Computed values

Sr2PdAg in P2_1/m was studied in r2SCAN, where its calculated bandgap equals 0.00 eV.

Within r2SCAN, CrFeNi in I4mm is found to have a 3d-projected electron count per Cr site in the occupied bands of 5.2, a centroid of the occupied Cr 3d PDOS (EF = 0) of -2.29 eV, a 3d-projected electron count per Fe site in the occupied bands of 6.6, a centroid of the occupied Fe 3d PDOS (EF = 0) of -3.43 eV, a 3d-projected electron count per Ni site in the occupied bands of 8.8 and a centroid of the occupied Ni 3d PDOS (EF = 0) of -2.11 eV.

Within HSE06, NaAgP2O6 in C2/c is found to have a calculated bandgap of 4.61 eV.

Within r2SCAN+rVV10, BaGa2Bi2 in I4/mmm is found to have a centroid of the occupied Bi 6s PDOS (EF = 0) of -10.95 eV, a 6p-projected electron count per Bi site in the occupied bands of 3.5 and a centroid of the occupied Bi 6p PDOS (EF = 0) of -2.70 eV.

Within r2SCAN+rVV10, Rb2MgPu2S6 in C2/m is found to have a net magnetization of 0.73 Bohr magnetons per atom.

NaMgNpBr6 in P-31c was studied in r2SCAN+rVV10, where its effective valence band density of states (300 K) equals 9.5e+20 cm^-3, its valence-band separation Ev1 − Ev2 within the VBM spin channel equals 0.00 eV and its energy spacing ΔE between the α- and β-spin valence-band tops equals 1.77 eV.

Within r2SCAN, CsKCN2 in Cm is found to have a cell volume per atom of 21.9 Å³ per atom.

Within r2SCAN, Sr2GeAsN in P2_1/m is found to have an average Bader volume of Sr of 19.7 Å³, an average Bader volume of Ge of 20.5 Å³, an average Bader volume of As of 38.1 Å³ and an average Bader volume of N of 20.0 Å³.